First-principles data

Compound & Case & Theory & Remark & Most stable defect charge state at the valence-band edge of 4H-SiC [e] & Thermodynamically stable charge state with the Fermi level at the 4H-SiC CBM [e] \\
\hline
H interstitial at SiO$_2$/4H-SiC interfaces on the two polar faces & 7.0 Å into the 4H-SiC from interface 2, the C face, (000-1), of 4H-SiC against SiO2, bonded to 1 C + 1 Si at charge +1, bonded to 4 Si at charge -1 & HISS & one site in one model; shallow levels aren't counted & 1 & -1 \\